First-principles data

| Crystal | Case | Theory | Remark | Result |
|---|---|---|---|---|
| free-standing HfO<sub>2</sub> slab (parent phase: tetragonal P42/nmc, orientation: (100), cation layers: 8) | indices w.r.t. 3.6×3.6×5.2 Å cell, O swapped for 2 F on both sides, 1× per side per 37 Å² | r²SCAN+rVV10 | not checked against measurements; it may have no barrier to the lower form; only metastable; the k-mesh can miss a band edge | EA (bulk band edge, higher-vacuum-level surface) 4.10 eV; bulk-based EA of the surface with the lower E<sub>vac</sub> 3.47 eV |
| substrate-free ZrO<sub>2</sub> film 6 cation layers thick, cut parallel to the (010) plane of the monoclinic P21/c crystal | HF uptake: 2 per 27 Å² per face | one-shot HSE06 on r²SCAN+rVV10 orbitals and geometries | not checked against measurements; sensitive to the arrangement of H; the k-mesh can miss a band edge | bulk-referenced electron affinity (average of the two surfaces) 3.02 eV |
| substrate-free Hf<sub>0.5</sub>Zr<sub>0.5</sub>O<sub>2</sub> film with a thickness of 6 cation layers, cut parallel to the (100) plane of the polar Pca21 crystal | polarized along c, alternating planes of hafnium and zirconium, 1 oxygen per 26 Å² of each face exchanged one-to-one for NH | HSE06 on r²SCAN+rVV10 geometries | not checked against measurements; sensitive to the arrangement of H; the k-mesh can miss a band edge | electron affinity from the bulk CBM at the positive polar surface 1.84 eV; χ (bulk CBM, P⁻ surface) 2.06 eV |